When a surface Al atom (bonded to 6 Ru and 3 Al, and to 2 C of the adsorbate; 0.3 Å below the adsorbate-free surface's top heavy atom) beside reacted thiophene (rearranged) on bare RuAl(110) (coverage 1.00 per nm²) is calculated with r2SCAN ΔSCF on r2SCAN+rVV10 geometries (remark: its lab check passed, but had no case like this; other products may be lower), the ΔBE(Al 2p3/2) vs. the substrate peak is 0.37 eV, the initial-state contribution to the Al 2p3/2 core-level shift relative to the substrate peak is 0.33 eV and the core-hole screening contribution to the Al 2p3/2 BE shift relative to the substrate signal is 0.04 eV.